Calculated properties

| Formula | Symmetry | System | Functional | Electron affinity [eV] |
|---|---|---|---|---|
| trigonal ordered In0.5Ga0.5As0.5Sb0.5 (11-20) | P3m1 | t_film = 4.4 Å | GGA-PBEsol | 3.55 |